Computed values

When a vacancy–carbon defect pair (V(O)–C(O)) in monoclinic HfO2 (O sites: CN = 4 to Hf, d_avg = 2.20 Å, and CN = 3 to Hf, d_avg = 2.08 Å, M = 0 μB (q = +2), 1 μB (q = +1), metastable at q = +1) is calculated with DFT (r2SCAN) (remark: it has rearranged away from the named sites; one charge is never the lowest (negative U); one vibration describes it poorly; the host also self-traps holes; such barriers missed their lab check, and real ones can be far lower), the classical capture barrier from the configuration-coordinate curves (hole capture at charge +1) is 1.95 eV.